[transition-state theory on r2SCAN+rVV10] methylated amorphous SiO2 (a model of SiOCH), with 2.8 Si-CH3 and 1.4 OH per nm², (tert-butylimido)tris(dimethylamido)tantalum adsorbed, 1.45 nm² cell (remark: not checked against measurements; one patch of a glass that a learned potential made; the slab may have a lower form): Arrhenius desorption activation energy of the intact molecule at 250 °C = 0.95 eV, log10(A_des / s⁻¹) for molecular desorption at 250 °C = 22.0, log10 k_des (k_des in s⁻¹) for desorption of the intact molecule at 150 °C = 10.7, log10 k_des (k_des in s⁻¹) for desorption of the intact molecule at 250 °C = 12.9